DFT results

* corundum (aluminum(III) oxide), C-Y pair (CO–YAl), charge -1, spin 1/2, about C1 symmetry, nucleus: O with 4 Al at 1.85 to 1.96 Å, 2.65 Å from the atom with the most spin: DD-PBE0 on HSE06 geometries isotropic hyperfine parameter a for ¹⁷O -24.2 MHz, anisotropic ¹⁷O hyperfine coupling constant b (A∥ = a + 2b) -4.21 MHz, quadrupolar coupling constant χ of oxygen-17 2.11 MHz, N↑ − N↓ in the atom's Voronoi cell 0.029 electrons
* monoclinic zirconium(IV) oxide (space group P2₁/c), Cl-H pair (Cl_O–Hᵢ), charge +1, spin 1/2, on the O site with 3 Zr at a mean 2.09 Å, about C1 symmetry, nucleus: O with 4 Zr at 2.11 to 2.30 Å, 2.11 Å from the atom with the most spin: DD-PBE0 on HSE06 geometries (remark: this charge is never the stable one) isotropic hyperfine parameter a for ¹⁷O 1.12 MHz, anisotropic ¹⁷O hyperfine coupling constant b (A∥ = a + 2b) -7.65 MHz, quadrupolar coupling constant χ of oxygen-17 -0.53 MHz, N↑ − N↓ in the atom's Voronoi cell 0.074 electrons
* monoclinic hafnium(IV) oxide, Sc-H pair (Sc_Hf–Hᵢ), charge +1, spin 1/2, about C1 symmetry, nucleus: O with 2 Hf at 2.15 to 2.19 Å and 1 Sc at 2.27 Å, with the most spin: r²SCAN on HSE06 geometries (remark: in a test radical the isotropic part was over 25% off the all-electron value) isotropic hyperfine parameter a for ¹⁷O -79.1 MHz, anisotropic ¹⁷O hyperfine coupling constant b (A∥ = a + 2b) -100 MHz
* ordered Hf₀.₅Zr₀.₅O₂ (space group Pc), Sr-Ta pair (SrHf–TaHf), polar orthorhombic phase, Hf and Zr in alternate (001) planes, charge -2, spin 1/2, about C1 symmetry, nucleus: O with 1 Ta at 2.04 Å, 1 Zr at 2.13 Å and 1 Hf at 2.14 Å, 2.04 Å from the atom with the most spin: DD-PBE0 on HSE06 geometries isotropic hyperfine parameter a for ¹⁷O 3.77 MHz, anisotropic ¹⁷O hyperfine coupling constant b (A∥ = a + 2b) -3.69 MHz, quadrupolar coupling constant χ of oxygen-17 2.48 MHz, N↑ − N↓ in the atom's Voronoi cell 0.042 electrons